Computed values

formula & symmetry & case & method & remark & result \\
\hline
tetragonal ZnPdMg2 & #123 & - & PET-OMAD-S (machine-learned potential) & - & cell volume per atom 16.3 Å^3/atom \\
orthorhombic NbTaCN & #25 & neutral hydrogen interstitial (H_i), pure-element reservoirs, 32-atom supercell & GGA-PBEsol & - & formation energy -0.11 eV \\
PbSnTe2 & P4/mmm & - & GGA-PBE & - & enthalpy of formation -0.34 eV/atom \\
double perovskite OsLiBa2O6 & - & substitutional bismuth on the osmium site (Bi_Os), substituted fraction x = 1/4 & revPBE & doubtful & electronic density of states near the Fermi level (within about 0.4 eV) 0.164 states/eV per atom \\
SnSiGe2 & P1 & - & r2SCANh & doubtful: the step to a band edge, which was taken from another method's bands, may not hold here & calculated max. energy gap near E_F 0.536 eV; calculated gap between the highest occupied and lowest unoccupied levels 0.536 eV \\
orthorhombic NiPd & #59 & (100) face, 6.7 Å slab & GGA-PBE & - & surface energy γ 1.76 J/m² \\
monoclinic GaIn2Se2S & #8 & - & MACE-MPA-0+D3(BJ) (machine-learned potential) & - & enthalpy of formation -0.55 eV/atom \\
PtNiSi2 & Pmc21 & (010) surface, 11.7 Å film & LDA & - & E_vac − E_F 4.79 eV \\
monoclinic TaAsP & #12 & (110) face, 12.3 Å slab & r2SCAN+rVV10 & - & E_vac − E_F 5.22 eV \\
rhombohedral SnZn3MgSiO8 & #160 & - & r²SCAN & - & direction-averaged optical dielectric constant 3.858; static refractive index n(0) averaged over directions 1.964; birefringence n_∥ − n_⊥ relative to the optic axis 0.019 \\
3C-SiC & - & (110) face, 7.7 Å layer with hydrogen surface passivation & LDA & - & IP 5.28 eV \\
Cr2ReMoO12 & Pm & - & GGA-PBE & doubtful: it includes the strain energy of another functional's geometry & enthalpy of formation -1.57 eV/atom \\